Calculated properties

Within r²SCAN, a Ga atom (bonded to 4 O at 1.84 to 1.87 Å) in gallium zinc oxide (amorphous, 5 Ga per 1 Zn) (melt-quench model no. 4, without defects) (remark: such values missed their lab check; a learned potential made the glass) is found to have a ⁷¹Ga QCC (C_Q) of 14.7 MHz and an electric-field-gradient (EFG) asymmetry η of 0.18.
Within LAK on r2SCAN geometries, a Ga atom (neighbours O at 1.82, 1.86 and 1.95 Å; H at 1.59 Å; nearest metal Zn at 2.95 Å; 1.59 Å from the defect) at an O vacancy holding one H (charge -1; as H on metal; the missing O was bonded to 2 Ga and 1 Zn; nearest metals Ga at 1.9 Å, Zn at 2.1 Å, Ga at 2.6 Å, Zn at 3.0 Å and Zn at 3.1 Å) in gallium zinc oxide (amorphous, 1 Ga per 1 Zn) (remark: such values missed their lab check; a learned potential made the glass; metals trap two of the electrons) is found to have a ⁷¹Ga QCC (C_Q) of 19.6 MHz and an electric-field-gradient (EFG) asymmetry η of 0.63.
A Ga atom (bonded to 5 O at 1.88 to 1.97 Å) in amorphous In-Ga oxide (In:Ga = 1:5) (defect-free, quenched sample 7) was studied in r²SCAN (remark: such values missed their lab check; a learned potential made the glass), where its ⁷¹Ga QCC (C_Q) equals 19.6 MHz and its electric-field-gradient (EFG) asymmetry η equals 0.18.
Within HSE06 on r2SCAN geometries, a Ga atom (bonded to 4 O; 3.60 Å from the defect) at an O vacancy holding two H (charge 0; as two H on metals; the missing O was bonded to 3 Ga; nearest metals Ga at 1.8 Å, Ga at 2.1 Å, Ga at 2.2 Å, Zn at 3.4 Å and Ga at 3.5 Å) in amorphous Ga-Zn oxide (Ga:Zn = 2:1) (remark: such values missed their lab check; a learned potential made the glass) is found to have a ⁷¹Ga QCC (C_Q) of 21.3 MHz.